DFT results

| formula | space group | theory | calculated band gap [eV] |
|---|---|---|---|
| MgVSiO4 | Imma | HSE06 | 3.9 |
| K3OsNb2O9 | P4/mmm | HSE06 | 1.8 |
| CrBrCl2 | Cmcm | r²SCAN | 2.5 |
| Cu3FeIn2Te6 | P-4m2 | HSE06 | 0.8 |
| Li6NI3 | Fm-3m | r²SCAN | 3.1 |
| MoSi2O7 | P2_1 | r2SCAN+rVV10 | 3.0 |
| ScSb3Te6 | Pm | r2SCAN+rVV10 | 0.6 |
| GaTi4SbO12 | P2_12_12 | r2SCANh | 3.8 |